Simulation summary

## Sc2TeS2 (Immm, orthorhombic)
DFT-HSE06 results
calculated least direct gap: 2.13 eV

## wurtzite ZnO (P63mc)
B3LYP results
calculated least direct gap: 2.78 eV
density: 5.51 g/cm³
energy above competing phases: -1030 meV/atom
expt.: band gap 3.4 eV (0 K), density 5.68 g/cm³ (zincite, from specific gravity)

## Pt2RbS3 (R-3m, rhombohedral)
DFT-HSE06 results
calculated least direct gap: 2.25 eV
calculated band gap with spin-orbit coupling: 2.14 eV
density: 6.42 g/cm³
energy above competing phases: -57 meV/atom

## AlGeTe3 (P-31m, trigonal)
DFT-HSE06 results
calculated least direct gap: 1.79 eV
calculated band gap with spin-orbit coupling: 1.47 eV

## In7Te10 (R32)
DFT-HSE06 results
calculated least direct gap: 1.74 eV
calculated band gap with spin-orbit coupling: 1.59 eV

## Mo2SnO8 (P2/c, monoclinic)
DFT-HSE06 results
calculated least direct gap: 4.06 eV
density: 5.39 g/cm³
energy above competing phases: 62 meV/atom

## Ga2Sr3O6 (I4/mmm, tetragonal)
r²SCANh results
calculated least direct gap: 3.41 eV
calculated band gap with spin-orbit coupling: 2.66 eV
density: 5.57 g/cm³
energy above competing phases: 16 meV/atom

## Cu2MgGeSeS3 (Cm)
DFT-HSE06 results
calculated least direct gap: 1.80 eV

## Bi2Sn2S5 (P-3m1)
DFT-HSE06 results
calculated least direct gap: 0.80 eV

## Mg2Sn3O8 (P63mc)
DFT-HSE06 results
calculated least direct gap: 4.03 eV
calculated band gap with spin-orbit coupling: 4.03 eV
density: 5.62 g/cm³
energy above competing phases: 64 meV/atom

## BeZnSe2 (I-42d, tetragonal)
DFT-HSE06 results
calculated least direct gap: 3.58 eV

## Cr4InNiSe8 (F-43m, cubic)
DFT-HSE06 results
calculated least direct gap: 1.02 eV

## PrNaO2 (I41/amd, tetragonal)
DFT-HSE06 results
remark: 4f levels left out
calculated least direct gap: 4.80 eV
calculated band gap with spin-orbit coupling: 4.70 eV

## Zn2Si2As3P (C2, monoclinic)
DFT-HSE06 results
calculated least direct gap: 1.77 eV

## Ba5Si8O21 (C2/c, monoclinic)
DFT-HSE06 results
calculated least direct gap: 6.30 eV

## UCuBa2O6 (I4/m, tetragonal)
DFT-HSE06 results
calculated least direct gap: 3.15 eV
density: 7.53 g/cm³
energy above competing phases: 38 meV/atom

## BiRhTe (P213)
DFT-HSE06 results
calculated least direct gap: 0.65 eV
density: 10.54 g/cm³
energy above competing phases: -90 meV/atom
expt.: BiRhTe (pyrite type): density 10.61 g/cm³ (298 K, X-ray density)

## AlGd3O6 (Cmc21, orthorhombic)
DFT-HSE06 results
calculated least direct gap: 5.93 eV

## La2GaN3 (C2/c)
DFT-HSE06 results
calculated least direct gap: 2.78 eV
calculated band gap with spin-orbit coupling: 2.63 eV

## Ba3SeO6 (C2/m, monoclinic)
DFT-HSE06 results
calculated least direct gap: 4.62 eV

## Bi2Mn2Ra2O (P63/mmc, hexagonal)
DFT-HSE06 results
calculated least direct gap: 1.40 eV

## TiCs2O3 (Cmcm, orthorhombic)
DFT-HSE06 results
calculated least direct gap: 5.12 eV
calculated band gap with spin-orbit coupling: 5.01 eV
density: 5.03 g/cm³
energy above competing phases: 40 meV/atom

## Y2TeS2 (Immm, orthorhombic)
HSE06+D3 results
calculated least direct gap: 2.79 eV
density: 4.27 g/cm³
energy above competing phases: 80 meV/atom

## GaMg2CuSe4 (I-4, tetragonal)
DFT-HSE06 results
calculated least direct gap: 2.21 eV